Calculated properties

Formula & Space group & System & Theory & Remark & Result \\
\hline
VP2O7 & P1, #1 & nitrogen at the oxygen position (N_O) (site 2 of 4), sublattice concentration 1/28 & TASK & - & net magnetic moment of the simulation cell (spin only) 3 Bohr magnetons; largest atomic spin magnetic moment 1.145 Bohr magnetons \\
ScSe5 & Cmcm, #63 & tellurium at the selenium position (TeSe) (3-fold site), sublattice concentration 1/30 & TASK & doubtful & density of states N(E) averaged over approximately EF ± 0.4 eV 0.282 states/eV per atom \\
La2Pt3InGa4 & C222, #21 & cadmium at the gallium position (CdGa) (site 1 of 3), sublattice concentration 1/12 & r²SCAN & - & unit-cell parameter a 6.170 Å; unit cell dimension b 6.164 Å; c-axis lattice parameter 10.80 Å; average distance from the impurity site to the 4 nearest atoms 2.700 Å; atomic volume change ΔΩ/Ω0 1.133 % \\
SrCaNb2O6 & I-42m & - & HSE12s & - & calculated electronic band gap 0.0 eV \\
L10 VIr & P4/mmm & (101) surface, 13.1 Å film & r2SCAN+D3(BJ)-ATM & - & density of states N(E) averaged over approximately EF ± 0.2 eV 0.796 states/eV per atom \\
CaLaSi2 & Cmcm & - & GGA-PBEsol & - & lowest zone-centre optic mode frequency (negative when imaginary) 106.0 cm^-1 \\
MoAlO4 & Cmmm, #65 & - & GGA-PBEsol & - & density of states N(E) averaged over approximately EF ± 0.4 eV 0.253 states/eV per atom \\
In2AsSb & Pm & neutral In vacancy (site 3 of 6), 24-atom cell & HSE06 & - & calculated energy separation between the highest filled and lowest empty states 0.000 eV \\
CoAg(10-10) surface & P-3m1, #164 & 7.0 Å thick & GGA-PBEsol & - & calculated electronic band gap 0.0 eV \\
Pd5Cu4 & I4/mmm & (101) surface, 6.7 Å film & HSE03 & - & calculated electronic band gap 0.0 eV \\
Hg4ZnSe4Te & Imm2 & (010) surface, 8.7 Å film & PBEsol+D3(BJ) & - & EA 4.5 eV \\
Mg4GaSn(101) surface & P4/mmm, #123 & 3.8 Å thick & r2SCAN+D3(BJ)-ATM & - & density of states N(E) averaged over approximately EF ± 0.2 eV 0.543 states/eV per atom \\